Calculated properties

an O vacancy near the interface of Al2O3 on Al0.25Ga0.75N(0001), 3.1 Å into the amorphous Al2O3 from interface 1, the Ga face, (0001), of Al0.25Ga0.75N against Al2O3, at a site bonded to 3 Al; HSE06 hybrid DFT (remark: one site in one model; shallow levels aren't counted; a lower structure may be missing); stable charge with the Fermi level at the VBM of Al0.25Ga0.75N: 2 e; stable charge with the Fermi level at the CBM of Al0.25Ga0.75N: 0.00 e